formula & case & functional & remark & difference in vacancy-mediated diffusion activation energy from Ni self-diffusion, taken as barrier difference less vacancy binding energy [eV] \\
\hline
substitutional In on the Ni site in amorphous Ni$_{50}$Zr$_{50}$ & mean over sites & PBEsol on r²SCAN geometries & the same calculation in r2SCAN missed its lab check; a learned potential made the glass; only 1 site gave a value; sites were chosen for an easy hop of the host's atom & -0.41 \\
Re on Ni's site in amorphous Ni55W45 & mean over sites & RPBE on r²SCAN geometries & the same calculation in r2SCAN missed its lab check; a learned potential made the glass; only 1 site gave a value; sites were chosen for an easy hop of the host's atom & 0.09 \\
substitutional Bi on the Ni site in amorphous Ni$_{50}$Zr$_{50}$ & mean over sites & PBEsol on r²SCAN geometries & the same calculation in r2SCAN missed its lab check; a learned potential made the glass; only 1 site gave a value; sites were chosen for an easy hop of the host's atom & -0.34 \\